- koechlinite (MoBi2O6): r2SCAN (remark: signs depend on the cell's orientation) piezoelectric strain coefficient (d15) 77.5 pC/N, piezoelectric strain coefficient (d24) -1.6 pC/N, piezoelectric strain coefficient (d31) 18.6 pC/N, piezoelectric strain coefficient (d32) -3.5 pC/N, piezoelectric strain coefficient (d33) 31.7 pC/N
- AlVO4 (C2221): r2SCAN formation energy -2.82 eV per atom
- ordered PtSe0.5S0.5 (No. 115), at 600 K: r2SCAN lattice thermal conductivity 22 W/(m K), isotopically pure lattice thermal conductivity 22 W/(m K), lattice thermal conductivity in 100 nm grains 11 W/(m K), lattice thermal diffusivity 11 mm²/s, isochoric heat capacity 2.01 MJ/(m³ K), heat capacity weighted anharmonic linewidth percent of frequency 0.76
- MgHg3Te4 (P-43m): r2SCAN+rVV10 and r2SCAN (remark: signs depend on the cell's orientation) piezoelectric strain coefficient (d14) 5.4 pC/N
- Ba2Zn7F18 (P-1), at 300 K: r2SCAN lattice thermal conductivity 1.8 W/(m K), isotopically pure lattice thermal conductivity 1.8 W/(m K), lattice thermal conductivity in 100 nm grains 1.6 W/(m K), lattice thermal diffusivity 0.64 mm²/s, isochoric heat capacity 2.88 MJ/(m³ K), heat capacity weighted anharmonic linewidth percent of frequency 4.7
- Nb3Y11O24 (No. 1), holes: HSE06 + SOC (remark: The holes are so heavy that they may hop rather than move in bands, which the calculation assumes) Seebeck coefficient at 300 K (doping 1e+18 per cm³) 738 μV/K, Seebeck coefficient at 300 K (doping 1e+19 per cm³) 540 μV/K, Seebeck coefficient at 300 K (doping 1e+20 per cm³) 341 μV/K, Seebeck coefficient at 300 K (doping 1e+21 per cm³) 139 μV/K
- InNaSe2 (No. 166): HSE06 electronic permittivity 6.39, refractive index 2.53, birefringence 0.390, reflectance below the gap 0.187, electronic polarisability 14.8 Å³ per formula unit
- Sr2Cu2ZrSe5 (C2/m), at 300 K: r2SCAN cubic forces at classical thermal displacements percent of harmonic 23, four phonon percent of heat carrying phonons scattering 16, tunnelling percent of conductivity 19
- BaAg2SiTe3S (Cm), electrons: r2SCAN + SOC (remark: The undoped crystal's own electrons and holes change the coefficient by 10 μV/K or more up to 10¹⁸ per cm³ at 900 K, and the second set's often at heavier doping and lower temperature too. Those values hang on the gap, and on giving electrons and holes the same relaxation time. r2SCAN usually makes a gap too narrow. HSE06 gives these bands a gap of 1.28 eV) Seebeck coefficient at 300 K (doping 1e+18 per cm³) -407 μV/K, Seebeck coefficient at 300 K (doping 1e+19 per cm³) -218 μV/K, Seebeck coefficient at 300 K (doping 1e+20 per cm³) -83 μV/K, Seebeck coefficient at 300 K (doping 1e+21 per cm³) -28 μV/K
- Al3NaCs2F12 (No. 166), holes: r2SCAN + SOC (remark: The holes are so heavy that they may hop rather than move in bands, which the calculation assumes) highest power factor over relaxation time (300 K) 7.6 ×10¹⁰ W/(m K² s), highest power factor over relaxation time (600 K) 7.4 ×10¹⁰ W/(m K² s), highest power factor over relaxation time (900 K) 7.7 ×10¹⁰ W/(m K² s)
- NiTe6O13 (No. 148): r2SCAN+U isochoric specific heat at 298 K 0.382 J/(g K)
- pyrochlore gadolinium stannate: r2SCAN highest phonon frequency 752 cm-1, mean phonon frequency 337 cm-1, Debye temperature of the mean phonon frequency 647 K, widest phonon gap 33 cm-1, zero point energy 62.7 meV/atom, isochoric specific heat at 298 K 0.324 J/(g K)